DFT results

C₁₁H₁₃F₃O₇ (space group P2₁) was studied in r²SCAN+rVV10 shifted to the HSE06 gap, where its long-wavelength refractive index equals 1.52, its clamped-ion dielectric permittivity ε(∞) equals 2.31, its refractive index at a wavelength of 589 nm equals 1.53, its zero-frequency electronic birefringence Δn(0) equals 0.084, its birefringence at 589 nm equals 0.088 and its Abbe number (νd) equals 72.
Within r2SCAN, Fe₄SrP₁₂ (space group Im-3) is found to have a d ln M/d ln V of 4.89 and a bulk modulus (K) of 148 GPa.